DFT results

When a (010)-oriented monoclinic dinitrogen tetroxide surface is calculated with r2SCAN+rVV10, the surface energy per unit area is 0.16 J m⁻². We ran r2SCAN+rVV10 on a (100)-oriented Ga2 Li1 Sb1 Se2 surface (space group I-4m2, No. 119) and found that its surface energy per unit area is 0.59 J m⁻².